DFT results

Boltzmann equation in r2SCAN gives O₂V(B) (C2/m) a relative coherence contribution to the lattice thermal conductivity at room temperature (BTE, r2SCAN) of 6.17 % and a mean relative spectral width of the phonon modes at room temperature from Boltzmann transport theory at the r²SCAN level of 2.19 %.

Boltzmann equation in r2SCAN+rVV10 gives BaTe3 (P-421m) a relative coherence contribution to the lattice thermal conductivity at room temperature (BTE, r2SCAN) of 10.38 %, a κ_L,max/κ_L,min at room temperature (r2SCAN, BTE) of 1.25, a r2SCAN BTE phonon thermal conductivity κ_ph in the direction of poorest heat conduction at room temperature of 0.77 W/m-K, a mean relative spectral width of the phonon modes at room temperature from Boltzmann transport theory at the r²SCAN level of 2.82 % and a direction-averaged lattice contribution to the thermal conductivity at room temperature from Boltzmann transport theory at the r2SCAN level of 0.84 W/m-K.

Measurements on Al2MgO4 (Fd-3m) find a thermal conductivity of 14.6 W/(m K) (spinel, 298 K). Boltzmann equation in r2SCAN predicts that Al₂MgO₄ spinel (Fd3̄m) has a relative coherence contribution to the lattice thermal conductivity at room temperature (BTE, r2SCAN) of 3.38 %, a κ_L,max/κ_L,min at room temperature (r2SCAN, BTE) of 1.00, a r2SCAN BTE phonon thermal conductivity κ_ph in the direction of poorest heat conduction at room temperature of 35.83 W/m-K, a mean relative spectral width of the phonon modes at room temperature from Boltzmann transport theory at the r²SCAN level of 0.77 % and an average lattice thermal conductivity at room temperature (r2SCAN) of 35.8 W/m-K.

Boltzmann equation in r2SCAN+rVV10 gives LaSc₃Te₆ (P2₁/m) a relative coherence contribution to the lattice thermal conductivity at room temperature (BTE, r2SCAN) of 10.17 %, a κ_L,max/κ_L,min at room temperature (r2SCAN, BTE) of 2.25, a r2SCAN BTE phonon thermal conductivity κ_ph in the direction of poorest heat conduction at room temperature of 1.20 W/m-K, a mean relative spectral width of the phonon modes at room temperature from Boltzmann transport theory at the r²SCAN level of 1.75 % and a direction-averaged lattice contribution to the thermal conductivity at room temperature from Boltzmann transport theory at the r2SCAN level of 1.87 W/m-K.

Boltzmann equation in r2SCAN gives chalcopyrite AlCuS₂ a relative coherence contribution to the lattice thermal conductivity at room temperature (BTE, r2SCAN) of 1.83 %, a κ_L,max/κ_L,min at room temperature (r2SCAN, BTE) of 1.03, a r2SCAN BTE phonon thermal conductivity κ_ph in the direction of poorest heat conduction at room temperature of 6.85 W/m-K, a mean relative spectral width of the phonon modes at room temperature from Boltzmann transport theory at the r²SCAN level of 2.39 % and an average lattice thermal conductivity at room temperature (r2SCAN) of 6.96 W/m-K.

Boltzmann equation in r2SCAN predicts that AuScO2 (R-3m) has a relative coherence contribution to the lattice thermal conductivity at room temperature (BTE, r2SCAN) of 0.90 %, a κ_L,max/κ_L,min at room temperature (r2SCAN, BTE) of 1.37, a r2SCAN BTE phonon thermal conductivity κ_ph in the direction of poorest heat conduction at room temperature of 14.95 W/m-K, a mean relative spectral width of the phonon modes at room temperature from Boltzmann transport theory at the r²SCAN level of 1.57 % and an average lattice thermal conductivity at room temperature (r2SCAN) of 16.8 W/m-K.

Boltzmann equation in r2SCAN gives Li7TaO6 (R3) a relative coherence contribution to the lattice thermal conductivity at room temperature (BTE, r2SCAN) of 19.30 %, a κ_L,max/κ_L,min at room temperature (r2SCAN, BTE) of 1.38, a r2SCAN BTE phonon thermal conductivity κ_ph in the direction of poorest heat conduction at room temperature of 3.40 W/m-K, a mean relative spectral width of the phonon modes at room temperature from Boltzmann transport theory at the r²SCAN level of 4.42 % and an average lattice thermal conductivity at room temperature (r2SCAN) of 3.83 W/m-K.

Boltzmann equation in r2SCAN gives MgCdZn2S4 (I-42m) a relative coherence contribution to the lattice thermal conductivity at room temperature (BTE, r2SCAN) of 1.00 %, a κ_L,max/κ_L,min at room temperature (r2SCAN, BTE) of 1.12, a lowest directional κ_L at room temperature (r2SCAN) of 10.2 W/m-K, a mean relative spectral width of the phonon modes at room temperature from Boltzmann transport theory at the r²SCAN level of 1.34 % and a direction-averaged lattice contribution to the thermal conductivity at room temperature from Boltzmann transport theory at the r2SCAN level of 11.02 W/m-K.

Boltzmann equation in r2SCAN predicts that CGa₃N₃Si (Pm) has a relative coherence contribution to the lattice thermal conductivity at room temperature (BTE, r2SCAN) of 0.06 %, a κ_L,max/κ_L,min at room temperature (r2SCAN, BTE) of 1.26, a r2SCAN BTE phonon thermal conductivity κ_ph in the direction of poorest heat conduction at room temperature of 120.88 W/m-K, a mean relative spectral width of the phonon modes at room temperature from Boltzmann transport theory at the r²SCAN level of 0.29 % and an average lattice thermal conductivity at room temperature (r2SCAN) of 133.3 W/m-K.

Boltzmann equation in r2SCAN gives spinel CdIn₂O₄ (Fd3̄m) a relative coherence contribution to the lattice thermal conductivity at room temperature (BTE, r2SCAN) of 3.23 %, a κ_L,max/κ_L,min at room temperature (r2SCAN, BTE) of 1.00, a r2SCAN BTE phonon thermal conductivity κ_ph in the direction of poorest heat conduction at room temperature of 16.48 W/m-K, a mean relative spectral width of the phonon modes at room temperature from Boltzmann transport theory at the r²SCAN level of 1.42 % and an average lattice thermal conductivity at room temperature (r2SCAN) of 16.48 W/m-K.

Boltzmann equation in r2SCAN+rVV10 gives Cs2Ag2ZrSe4 (C222) a relative coherence contribution to the lattice thermal conductivity at room temperature (BTE, r2SCAN) of 10.21 %, a κ_L,max/κ_L,min at room temperature (r2SCAN, BTE) of 1.50, a r2SCAN BTE phonon thermal conductivity κ_ph in the direction of poorest heat conduction at room temperature of 0.54 W/m-K, a mean relative spectral width of the phonon modes at room temperature from Boltzmann transport theory at the r²SCAN level of 3.99 % and a mean phonon thermal conductivity κ_ph at room temperature calculated using r2SCAN with van der Waals corrections of 0.696 W/m-K.

Boltzmann equation in r2SCAN predicts that 3R-AgGaO₂ has a relative coherence contribution to the lattice thermal conductivity at room temperature (BTE, r2SCAN) of 0.73 %, a κ_L,max/κ_L,min at room temperature (r2SCAN, BTE) of 1.41, a r2SCAN BTE phonon thermal conductivity κ_ph in the direction of poorest heat conduction at room temperature of 20.51 W/m-K, a mean relative spectral width of the phonon modes at room temperature from Boltzmann transport theory at the r²SCAN level of 1.49 %, a direction-averaged lattice contribution to the thermal conductivity at room temperature from Boltzmann transport theory at the r2SCAN level of 23.34 W/m-K and a r²SCAN κ_l,avg at room temperature and grain size d = 50 nm of 12.1 W/m-K.

Boltzmann equation in r2SCAN predicts that langasite-type Ba₃Ga₃O₁₄Si₂Ta has a relative coherence contribution to the lattice thermal conductivity at room temperature (BTE, r2SCAN) of 12.81 %, a κ_L,max/κ_L,min at room temperature (r2SCAN, BTE) of 1.46, a lowest directional κ_L at room temperature (r2SCAN) of 2.53 W/m-K, a mean relative spectral width of the phonon modes at room temperature from Boltzmann transport theory at the r²SCAN level of 2.45 % and a direction-averaged lattice contribution to the thermal conductivity at room temperature from Boltzmann transport theory at the r2SCAN level of 2.92 W/m-K.

Boltzmann equation in r2SCAN+rVV10 gives Ga₂O₁₁Si₄ (P1) a relative coherence contribution to the lattice thermal conductivity at room temperature (BTE, r2SCAN) of 8.00 %, a κ_L,max/κ_L,min at room temperature (r2SCAN, BTE) of 7.22, a r2SCAN BTE phonon thermal conductivity κ_ph in the direction of poorest heat conduction at room temperature of 1.39 W/m-K, a mean relative spectral width of the phonon modes at room temperature from Boltzmann transport theory at the r²SCAN level of 2.40 % and a mean phonon thermal conductivity κ_ph at room temperature calculated using r2SCAN with van der Waals corrections of 6.51 W/m-K.

Boltzmann equation in r2SCAN+rVV10 gives PdTeBrCl (P-1) a relative coherence contribution to the lattice thermal conductivity at room temperature (BTE, r2SCAN) of 5.00 %, a κ_L,max/κ_L,min at room temperature (r2SCAN, BTE) of 3.84, a lattice thermal conductivity along the least conductive direction at room temperature (dispersion-corrected r2SCAN) of 0.89 W/m-K, a mean relative phonon linewidth at room temperature (dispersion-corrected r2SCAN) of 1.9 % and a direction-averaged lattice contribution to the thermal conductivity at room temperature from Boltzmann transport theory at the r2SCAN level of 2.07 W/m-K.

Boltzmann equation in r2SCAN+rVV10 predicts that O₉Te₄ (R3̄) has a relative coherence contribution to the lattice thermal conductivity at room temperature (BTE, r2SCAN) of 12.37 %, a κ_L,max/κ_L,min at room temperature (r2SCAN, BTE) of 2.61, a lattice thermal conductivity along the least conductive direction at room temperature (dispersion-corrected r2SCAN) of 1.32 W/m-K, a mean relative phonon linewidth at room temperature (dispersion-corrected r2SCAN) of 1.9 % and a direction-averaged lattice contribution to the thermal conductivity at room temperature from Boltzmann transport theory at the r2SCAN level of 2.72 W/m-K.